Calculated properties

According to AM05, ZrTa2Ir9 (space group P4/mmm) has a D(E) averaged from about 0.4 eV below to about 0.4 eV above EF of 0.500 states/eV per atom.

At the OFR2 level, TaNb14Sb (space group P4/mmm) shows a D(E) averaged from about 0.4 eV below to about 0.4 eV above EF of 1.175 states/eV per atom.

According to HSE06 hybrid DFT, La2Ni3Ga2 (space group P21/m) has a D(E) averaged from about 0.4 eV below to about 0.4 eV above EF of 0.499 states/eV per atom.

According to BEEF-vdW, Sr2Pt4AlSi3 (space group C222) has a D(E) averaged from about 0.4 eV below to about 0.4 eV above EF of 0.537 states/eV per atom.

At the r2SCAN+SOC level, a neutral Pd-on-Al antisite in Ta2PdAl3 (space group P63/mmc) (36-atom cell) shows a D(E) averaged from about 0.4 eV below to about 0.4 eV above EF of 0.470 states/eV per atom.

At the HSE06 hybrid DFT level, Sc3Sb2Te (space group C2/m) shows a D(E) averaged from about 0.4 eV below to about 0.4 eV above EF of 0.320 states/eV per atom.

At the r2SCAN+SOC level, a neutral Mg interstitial in Sr2MgAg3Bi4 (space group P-4m2) (30-atom supercell) shows a D(E) averaged from about 0.4 eV below to about 0.4 eV above EF of 0.301 states/eV per atom.

At the HSE06 hybrid DFT level, a neutral Ta vacancy in TiTaAl2 (space group P4/mmm) (32-atom supercell) shows a D(E) averaged from about 0.4 eV below to about 0.4 eV above EF of 0.463 states/eV per atom.